First-principles data

We ran SOGGA on a neutral nickel vacancy (V_Ni) in Ba2RhNi in R3m (28-atom simulation cell) and found that its D(E) averaged from about 0.4 eV below to about 0.4 eV above EF is 1.108 states/eV per atom, its DOS spin polarization near EF is -0.05 %, its M_tot per cell is 0.102 μB and its highest spin moment of any atom is 0.003 μB.

We ran DFT (PBEsol) on TiSnSb in Fddd and found that its D(E) averaged from about 0.4 eV below to about 0.4 eV above EF is 0.632 states/eV per atom.